[GGA-PBEsol] face-centered cubic Ta: density of states within about 0.2 eV of the Fermi level = 1.196 states/eV per atom, mean Fermi velocity = 5.744 10⁵ m/s, energy relative to the bcc structure = 263.3 meV/atom